Computed values

Formula  Symmetry  System  Functional  Minimum P-N distance [Å]  Distance from P to the nearest ideal Ta lattice site (vacant) [Å]
TaN  P-62m  P trapped at a vacancy of Ta, lowest-energy Ta site, P coordinated to 3 N  r2SCAN  1.80  0.53